| Formula | Symmetry | Case | Method | Remark | Result |
|---|---|---|---|---|---|
| Hg3Zn5S6Se2 | P3m1 | under biaxial strain of +1.6% in the (0001) plane | Stillinger-Weber (force field) | - | strain energy 4.270 meV per atom; half-trace of the in-plane stress tensor (compression negative) 1.922 GPa |
| InGa2 | I4/mmm | +3% [100] uniaxial strain, lateral dimensions fixed | HSEsol | doubtful: differences from other cells or methods may come from unequal k-meshes, smearings or other settings | strain energy 3.378 meV per atom; stress along the uniaxial loading direction (positive for tension) 1.045 GPa |
| LiNbO2 | P63/mmc | -3.6% uniaxial strain along [11-20] | SevenNet-0 (machine-learned potential) | - | strain energy 7.503 meV per atom; stress along the uniaxial loading direction (positive for tension) -6.885 GPa |
| USn | R-3m | +2.4% uniaxial strain parallel to [0001] | MACE-MPA-0 (machine-learned potential) | - | strain energy 8.826 meV per atom; stress along the uniaxial loading direction (positive for tension) 4.706 GPa |
| hexagonal lanthanum oxide | P-3m1 | applied [1-100]–[0001] shear of +3% | r2SCAN | - | strain energy 2.993 meV per atom; τ 1.951 GPa |
| YTeF | P63/mmc | +3.6% uniaxial strain parallel to [11-20] | PBEsol | - | strain energy 6.834 meV per atom; stress along the uniaxial loading direction (positive for tension) 2.541 GPa |
| Ti2InN | R3m | -3% biaxial strain in the (11-20) plane | PET-OMAD-S (machine-learned potential) | - | strain energy 23.14 meV per atom; half-trace of the in-plane stress tensor (compression negative) -9.239 GPa |
| MnNi6Ga | P4/mmm | -2.4% [001] uniaxial strain, lateral dimensions fixed | LAK | doubtful | strain energy 4.144 meV per atom; stress along the uniaxial loading direction (positive for tension) -5.321 GPa |